{"formula": "PbSiGe2", "sg": "I-42d", "xc": "PET-OMAD-S (machine-learned potential)", "Hill shear modulus [GPa]": 26.91, "aggregate Young's modulus Y (VRH) [GPa]": 69.43, "elastic stiffness coefficient c11 [GPa]": 80.39, "elastic stiffness coefficient c12 [GPa]": 42.08, "elastic stiffness coefficient c13 [GPa]": 42.84, "elastic stiffness coefficient c33 [GPa]": 79.55}
{"formula": "SnPbSTe", "sg": "R3m", "xc": "PET-OMat-S (machine-learned potential)", "Hill shear modulus [GPa]": 12.50, "aggregate Young's modulus Y (VRH) [GPa]": 33.41, "elastic stiffness coefficient c11 [GPa]": 62.29, "elastic stiffness coefficient c12 [GPa]": 29.32, "elastic stiffness coefficient c13 [GPa]": 25.61, "elastic stiffness coefficient c33 [GPa]": 35.79}
{"formula": "MoWS2Se2", "sg": "Pm", "xc": "PET-MAD-S 1.6+D3(BJ) (machine-learned potential)", "Hill shear modulus [GPa]": 35.74, "aggregate Young's modulus Y (VRH) [GPa]": 87.35, "ν_VRH": 0.222}
{"formula": "Ni2RhTe4", "sg": "C2/m", "xc": "MACE-MPA-0 (machine-learned potential)", "Hill shear modulus [GPa]": 31.05, "aggregate Young's modulus Y (VRH) [GPa]": 82.62, "maximum zone-centre vibrational frequency of the computational cell [cm⁻¹]": 175.7, "Rh3Te4–Ni3Te4 mixing energy (C2/m endmembers as reference) [meV atom⁻¹]": 2.605}
{"formula": "BiSb3Se2TeS3", "sg": "Cm", "xc": "PET-OMAD-S+D3(BJ) (machine-learned potential)", "Hill shear modulus [GPa]": 26.43, "aggregate Young's modulus Y (VRH) [GPa]": 66.76, "maximum zone-centre vibrational frequency of the computational cell [cm⁻¹]": 270.1, "BiSb3Se2Te4–BiSb3Se2S4 mixing energy (Cm endmembers as reference) [meV atom⁻¹]": 35.91, "ν_VRH": 0.263}
{"formula": "YScAl2O6", "sg": "R3", "xc": "LDA", "Hill shear modulus [GPa]": 94.72, "aggregate Young's modulus Y (VRH) [GPa]": 245.1, "elastic stiffness coefficient c11 [GPa]": 364.1, "elastic stiffness coefficient c12 [GPa]": 163.0, "elastic stiffness coefficient c13 [GPa]": 123.6, "elastic stiffness coefficient c33 [GPa]": 267.5}
{"formula": "NbVC2", "sg": "P-6m2", "xc": "PET-OMat-S (machine-learned potential)", "Hill shear modulus [GPa]": 119.2, "aggregate Young's modulus Y (VRH) [GPa]": 314.8, "elastic stiffness coefficient c11 [GPa]": 469.0, "elastic stiffness coefficient c12 [GPa]": 197.0, "elastic stiffness coefficient c13 [GPa]": 156.5, "elastic stiffness coefficient c33 [GPa]": 690.8}
{"formula": "AlGa2PSb2", "sg": "P3m1", "xc": "PET-OMAD-S (machine-learned potential)", "Hill shear modulus [GPa]": 28.88, "aggregate Young's modulus Y (VRH) [GPa]": 73.94, "elastic stiffness coefficient c11 [GPa]": 97.13, "elastic stiffness coefficient c12 [GPa]": 36.24, "elastic stiffness coefficient c13 [GPa]": 30.99, "elastic stiffness coefficient c33 [GPa]": 115.0}